Task: estimate the DFT-PBEsol result for intermetallic MnCd2 (space group P4/mmm) (same cell size and shape as MnAl2).
Answer: mean distance to the nearest neighbour 2.484 Å and mean distance from the Cd site to its 10 nearest neighbours 2.712 Å

Q: What does DFT-PBEsol give for In2O3 (space group C2/m) (on the lattice of Gd2O3)?
A: The mean distance to the nearest neighbour is 2.180 Å and the mean distance from the In site to its first shell of neighbours is 2.373 Å.

Q: What does DFT-r2SCAN give for D019 WIr3 (space group P63/mmc) (+2.25% shear strain between [11-20] and [1-100])?
A: The mean distance to the nearest neighbour is 2.712 Å, the shortest distance from Ir to its first shell of neighbours is 2.711 Å and the longest distance from Ir to its first shell of neighbours is 2.789 Å.

Task: estimate the DFT-PBEsol result for A-Gd2O3 (strained +3.6% in shear between [11-20] and [1-100]).
Answer: mean distance to the nearest neighbour 2.290 Å, shortest distance from O to its first shell of neighbours 2.229 Å and longest distance from O to its first shell of neighbours 2.628 Å

Q: What does DFT-r2SCAN give for Zr3In (space group P63/mmc) (on the lattice of Ti3In)?
A: The mean distance to the nearest neighbour is 2.911 Å and the mean distance from the Zr site to its 12 nearest neighbours is 2.944 Å.

Q: What does DFT-r2SCAN give for the silver manganese antimonide Ag5Mn2Sb (space group I4/mmm) (same cell size and shape as Pd5Mn2Sb)?
A: The mean distance to the nearest neighbour is 2.729 Å and the mean distance from the Ag site to its 12 nearest neighbours is 2.812 Å.

Q: What does DFT-PBEsol give for intermetallic La2Pd2Ag (space group Cmmm) (same cell size and shape as La2Ni2Ag)?
A: The mean distance to the nearest neighbour is 2.723 Å and the mean distance from the Pd site to its 9 nearest neighbours is 2.867 Å.

Task: estimate the HSE06+D3 result for C4H8N2O2Se (space group P-1) (under biaxial strain of +1% in the (010) plane, other dimensions fixed).
Answer: mean distance to the nearest neighbour 1.168 Å, shortest distance from Se to its first shell of neighbours 1.890 Å and longest distance from Se to its first shell of neighbours 1.932 Å

Task: estimate the DFT-PBEsol result for Hf2WCo3AlGe2 (space group Pm) (on the lattice of Ti2WCo3AlGe2).
Answer: mean distance to the nearest neighbour 2.425 Å and mean distance from the Hf site to its 15 nearest neighbours 2.860 Å

Task: estimate the DFT-PBEsol result for V3PO7 (space group R3m) (spins 120° order).
Answer: mean distance to the nearest neighbour 1.726 Å

Q: What does DFT-HSE06 give for WO3 (space group Pbcn) (-3% biaxial strain in the (001) plane, other dimensions held)?
A: The mean distance to the nearest neighbour is 1.777 Å, the shortest distance from W to its first shell of neighbours is 1.765 Å and the longest distance from W to its first shell of neighbours is 2.081 Å.

Q: What does DFT-r2SCAN give for intermetallic TiCo4Cu (space group F-43m) (same cell size and shape as TiCo4Pt) (remark: doubtful)?
A: The mean distance to the nearest neighbour is 2.489 Å and the mean distance from the Cu site to its 16 nearest neighbours is 2.794 Å.